| Compound | Space group | Case | Method | Remark | Result |
|---|---|---|---|---|---|
| Sb$_{2}$STe$_{2}$ | R3m, #160 | Se$_{\mathrm{S}}$, substitution level 1/7 | r2SCAN+rVV10 | - | calculated largest energy gap near the Fermi level 0.605 eV; calculated ε(lowest unoccupied) − ε(highest occupied) 0.605 eV |
| Al$_{2}$GaInN$_{4}$ | P$\bar{4}$2m, #111 | - | HSE06@PBE | - | calculated largest energy gap near the Fermi level 2.922 eV; calculated ε(lowest unoccupied) − ε(highest occupied) 2.922 eV |
| MgCd3O4 | Amm2 | - | DFT-LDA | - | calculated largest energy gap near the Fermi level 0.277 eV; calculated ε(lowest unoccupied) − ε(highest occupied) 0.277 eV |
| SnRbCsCl$_{6}$ | F$\bar{4}$3m, #216 | neutral V$_{\mathrm{Sn}}$, 36 atoms per supercell | DFT-LDA | doubtful: the result may have an error that comes from the set-up or the analysis | calculated largest energy gap near the Fermi level 0.482 eV |